{"formula": "H2S-adsorbed hydroxylated bixbyite Y2O3 (111) surface, 3.1 bridging OH groups/nm²", "case": "molecular adsorbate, areal density 0.52 nm⁻²", "xc": "r2SCAN+rVV10", "remark": "at best metastable, as a reacted form is lower in r2SCAN+rVV10", "shortest bond from adsorbate S to surface Y [angstrom]": 3.51, "minimum H-bond length, adsorbate S-H···O (H···acceptor distance) [angstrom]": 1.69, "largest Δd(S-H) on adsorption [angstrom]": 0.070}